First-principles data

- cubic YScMgAl in F4̄3m: r2SCAN meta-GGA small-sphere absorption in water over the 400–700 nm range 16 μm²/μm³, small-sphere absorption in water over the 700–1350 nm range 4.2 μm²/μm³
- tetragonal Ba₃Lu₂O₅F₂ in I4/mmm: r2SCAN meta-GGA calculated minimum direct band gap 3.88 eV
- monoclinic zinc orthotitanate (Zn₂TiO₄) in C2/m: r2SCAN meta-GGA energy above the hull (EAH) 72 meV atom⁻¹, cohesive energy 5.01 eV per atom, mass density 5.12 g/cm3 [experiment: Zn2TiO4 (spinel, Fd-3m): density = 5.12 g/cm³]
- hexagonal LaMn₆As₄ in P6̄m2: r2SCAN meta-GGA bulk resistivity times mean free path along the axis where the product is largest 56.4 ×10⁻¹⁶ Ω m², transport spin polarization 12 %